TcTa4 (I4/m) by r²SCAN → shear modulus 85 GPa, Young's modulus 227 GPa
Cu by r²SCAN → shear modulus 58 GPa, Young's modulus 154 GPa [experiment: shear modulus = 48 GPa (polycrystal, 293 K), Young's modulus = 120 GPa (fcc)]
Lu4Sr3O9 (R3) by r²SCAN → shear modulus 57 GPa, Young's modulus 148 GPa
Si3SbAs2 (C2/m) by r2SCAN+D4 → shear modulus 20 GPa, Young's modulus 48 GPa
Ti2BaAs2O (P4/mmm) by r²SCAN → shear modulus 45 GPa, Young's modulus 114 GPa
Ga2Nd2CaO7 (Cc) by r²SCAN → shear modulus 74 GPa, Young's modulus 192 GPa
LaBaTe2 (R-3m) by r2SCAN+rVV10 → shear modulus 24 GPa, Young's modulus 61 GPa
Fe5Ti3Ge2 (R-3m) by r²SCAN → shear modulus 145 GPa, Young's modulus 358 GPa
Co2Fe3Mn3Zr4 (Amm2) by r²SCAN → shear modulus 74 GPa, Young's modulus 187 GPa
Bi2SrO2F4 (I4/mmm) by r2SCAN+rVV10 → shear modulus 41 GPa, Young's modulus 111 GPa
SrHfO3 (Pnma) by r²SCAN → shear modulus 97 GPa, Young's modulus 243 GPa [experiment: shear modulus = 87.9 GPa (orthorhombic perovskite, ceramic, 298 K, 91% dense, ultrasonic pulse-echo), Young's modulus = 220 GPa (perovskite, polycrystal, 91% dense)]
WSiO5 (C2/c) by r²SCAN → shear modulus 61 GPa, Young's modulus 148 GPa
Na2PbSnS3O12 (P2_13) by r²SCAN → shear modulus 20 GPa, Young's modulus 51 GPa
wurtzite HgS by r2SCAN+rVV10 → shear modulus 13 GPa, Young's modulus 37 GPa
NbAl12 (Im-3) by r²SCAN → shear modulus 27 GPa, Young's modulus 74 GPa
FeNd2NaO6 (P2_1/c) by r2SCAN+U → shear modulus 65 GPa, Young's modulus 167 GPa
Sc2Nd2BaO7 (P4_2/mnm) by r²SCAN → shear modulus 76 GPa, Young's modulus 194 GPa
Zr2YCN2 (P4/nmm) by r²SCAN → shear modulus 158 GPa, Young's modulus 381 GPa
RuB (P-6m2) by r²SCAN → shear modulus 193 GPa, Young's modulus 483 GPa
Pt2Pd5Fe2 (C2/m) by r²SCAN → shear modulus 63 GPa, Young's modulus 170 GPa
PdSc5Ge2 (Cmcm) by r²SCAN → shear modulus 53 GPa, Young's modulus 133 GPa
AgTi2C (P-3m1) by PBEsol → shear modulus 77 GPa, Young's modulus 194 GPa
Ge31MoTe8Se24 (Cm) by r2SCAN+rVV10 → shear modulus 23 GPa, Young's modulus 57 GPa
Zr7CuLi13N14 (P3) by r²SCAN → shear modulus 123 GPa, Young's modulus 288 GPa
Ca9Pt2O9 (I4/mmm) by r²SCAN → shear modulus 68 GPa, Young's modulus 171 GPa
YLaSiO4Te (Pbcm) by r²SCAN → shear modulus 55 GPa, Young's modulus 142 GPa
Ga2Fe3Li3Se8 (P-4) by r²SCAN → shear modulus 18 GPa, Young's modulus 48 GPa
AlInN2 (Pmc2_1) by r²SCAN → shear modulus 85 GPa, Young's modulus 220 GPa
BiLuS3 (C2/m) by r2SCAN+rVV10 → shear modulus 21 GPa, Young's modulus 52 GPa
Bi4Te3Se3 (R3m) by r2SCAN+rVV10 → shear modulus 19 GPa, Young's modulus 48 GPa
MnAs (P4/nmm) by r²SCAN → shear modulus 10 GPa, Young's modulus 25 GPa
Cu2La4O (I4/mmm) by r²SCAN → shear modulus 22 GPa, Young's modulus 60 GPa